{"compound": "intermetallic Au6CuAl2", "space_group": "Fmmm", "method": "EAM (force field)", "remark": "doubtful: it relaxed to a cell whose proportions differ from the given one's by over 8%", "volume per atom [Å3/atom]": 16.5}
{"compound": "BaTl2O2", "space_group": "R-3m", "method": "r²SCAN+D3(BJ)", "computed band gap [eV]": 1.95}
{"compound": "γ-MnO2(001) surface", "space_group": "C2/m", "system": "slab thickness = 10.5 Å", "method": "r²SCAN+rVV10", "remark": "not the ground state", "highest spin moment of any atom [μ_B]": 2.683}
{"compound": "Ca2Pt4GaSi3", "space_group": "P-4m2", "system": "neutral H interstitial, 40-atom cell, from the pure elements", "method": "N12", "remark": "doubtful: it includes the strain energy of another functional's geometry", "E_form [eV]": 0.42}
{"compound": "titanium sulfide (TiS)", "space_group": "P-6m2", "system": "substitutional bromine impurity at the sulfur site (BrS), substituted fraction x = 1/18", "method": "DFT (LDA)", "mean density of states in a window of roughly ±0.4 eV centred on EF [states/eV per atom]": 0.382}
{"compound": "tantalum oxide (Ta2O5)", "space_group": "Cmmm", "system": "substitutional gadolinium impurity at the tantalum site (GdTa), substituted fraction x = 1/12", "lab value": "undoped Ta2O5 (phase not stated): band gap 4.2 eV (300 K)", "method": "DD-RSH-CAM", "computed largest spacing between adjacent energy levels near the Fermi level [eV]": 2.383, "computed highest occupied to lowest unoccupied eigenvalue gap [eV]": 2.109, "total spin moment per cell [μ_B]": 5, "highest spin moment of any atom [μ_B]": 6.855}
{"compound": "intermetallic Fe3CoPtNi3", "space_group": "P4mm", "method": "DFT-PBEsol", "mean density of states in a window of roughly ±0.4 eV centred on EF [states/eV per atom]": 1.015, "spin polarisation near the Fermi level [%]": -27.30, "highest spin moment of any atom [μ_B]": 2.684}
{"compound": "Pt6CuIn", "space_group": "P4/mmm", "system": "neutral Pt-on-In antisite, 32-atom cell, from the pure elements", "method": "DFT-PBEsol", "E_form [eV]": 1.25}
{"compound": "MnFeSe2F2", "space_group": "Pm", "method": "TM", "mean density of states in a window of roughly ±0.4 eV centred on EF [states/eV per atom]": 0.675, "spin polarisation near the Fermi level [%]": -7.55, "highest spin moment of any atom [μ_B]": 3.826}
{"compound": "intermetallic LaCo2", "space_group": "P6/mmm", "system": "substitutional cerium impurity at the lanthanum site (CeLa), substituted fraction x = 1/8", "method": "PET-OMat-S (machine-learned potential)", "substitution energy [eV]": 0.03}
{"compound": "lanthanum tin selenide (LaSnSe)", "space_group": "P4/nmm", "system": "(100) facet, slab thickness = 16.7 Å", "method": "DFT-HSE06", "remark": "doubtful", "mean density of states in a window of roughly ±0.2 eV centred on EF [states/eV per atom]": 0.294}
{"compound": "Hf4SnSe9Te", "space_group": "Cm", "system": "neutral Hf vacancy (site 3 of 4), 30-atom cell, from the pure elements", "method": "r²SCAN+D3(BJ)", "remark": "doubtful: the cell, or its vacuum, may be too small for this result", "E_form [eV]": 6.65}
{"compound": "vanadium gallium carbide (V6Ga2C)", "space_group": "I4/mmm", "system": "(101) facet, slab thickness = 13.2 Å", "method": "DFT (LDA)", "computed band gap [eV]": 0.00}
{"compound": "wurtzite GaN", "space_group": "P63mc", "system": "substitutional zirconium impurity at the gallium site (ZrGa), substituted fraction x = 1/18", "method": "GAM", "substitution energy [eV]": 0.51}
{"compound": "Rb2SrCaAs2", "space_group": "P-4m2", "method": "DFT-r2SCAN", "computed largest spacing between adjacent energy levels near the Fermi level [eV]": 1.536, "computed highest occupied to lowest unoccupied eigenvalue gap [eV]": 1.536}
{"compound": "NaLiMnI2Br2", "space_group": "C2", "method": "DFT-PBEsol", "compression modulus [GPa]": 8}
{"compound": "AuSb4Te7", "space_group": "P-3m1", "system": "Bi substituting for Sb (site 2 of 2), 1 in 12", "method": "DFT (LDA)", "remark": "doubtful: it includes the strain energy of another functional's geometry", "substitution energy [eV]": -0.20}
{"compound": "zirconium sulfide (Zr5S2)", "space_group": "C2/c", "system": "(001) facet, slab thickness = 12.7 Å", "method": "DFT-PBEsol", "surface energy σ [J m⁻²]": 1.77}
{"compound": "MgOsO4", "space_group": "Cmmm", "method": "MS-B86bl", "computed band gap [eV]": 0.28}
{"compound": "rubidium zirconium chloride (Rb2ZrCl6)", "space_group": "I4/m", "method": "DFT-PBEsol", "C44 [GPa]": 4.52, "ν_VRH": 0.300}
{"compound": "Ag2AlAsS4", "space_group": "P1", "system": "substitutional tin impurity at the arsenic site (SnAs), substituted fraction x = 1/4", "method": "DFT-HSE06", "remark": "doubtful", "computed largest spacing between adjacent energy levels near the Fermi level [eV]": 0.558}
{"compound": "SrB2C2", "system": "(100) film, about 8 Å thick ({110} on the underlying tetragonal axes)", "method": "HISS", "computed Eg (direct) [eV]": 2.362}
{"compound": "ordered In0.25Ga0.75Se0.75S0.25", "space_group": "Pm", "method": "HSE06+D3", "average layer spacing d_avg [Å]": 8.230}
{"compound": "intermetallic HfPdZn4", "space_group": "P4/mmm", "method": "DFT-PBEsol", "remark": "without LO-TO splitting", "highest phonon wavenumber at q = 0 (without LO–TO splitting) [cm-1]": 195}
{"compound": "intermetallic RhSn4", "space_group": "I41/acd", "method": "DFT-HSE06", "remark": "doubtful", "mean density of states in a window of roughly ±0.4 eV centred on EF [states/eV per atom]": 0.305}
{"compound": "intermetallic Mn2Pt6Ni", "space_group": "Fmmm", "method": "DFT-PBEsol", "remark": "not the ground state", "isotropic aggregate VP [km s⁻¹]": 4.527, "polycrystalline transverse sound velocity [km s⁻¹]": 2.276, "elastic-constant Debye temperature TD [K]": 315.2}
{"compound": "intermetallic Ti2Au(001) surface", "space_group": "I4/mmm", "system": "slab thickness = 11.1 Å", "method": "DFT-r2SCAN", "workfunction [eV]": 4.20}
{"compound": "ordered CdS0.25Te0.75", "space_group": "Pmm2", "system": "substitutional bromine impurity at the sulfur site (BrS), substituted fraction x = 1/4", "method": "DFT-r2SCAN", "a [Å]": 4.593, "b-axis length [Å]": 9.120, "unit-cell edge length c [Å]": 6.368, "doped-site bond distance d_avg, averaged over the 4 nearest neighbours [Å]": 2.949, "relative change in volume per atom [%]": 2.595}
{"compound": "titanium iron carbide (TiFe3C)", "space_group": "Pm-3m", "method": "DFT-r2SCAN", "mean density of states in a window of roughly ±0.4 eV centred on EF [states/eV per atom]": 0.537}
{"compound": "Ru3CuAl4", "space_group": "Pmmm", "system": "Ga substituting for Al (next to 6 Al and 8 Ru), 1 in 16", "method": "DFT-r2SCAN", "substitution energy [eV]": 0.85}
{"compound": "intermetallic MgSc2Hf(10-10) surface", "space_group": "R-3m", "system": "slab thickness = 3.7 Å", "method": "HSE12", "computed band gap [eV]": 0.00}
{"compound": "Cu2MnGeSe4", "space_group": "I-42m", "system": "Ag substituting for Cu, 1 in 8", "method": "DFT-r2SCAN", "remark": "doubtful: it includes the strain energy of another functional's geometry", "substitution energy [eV]": 0.33}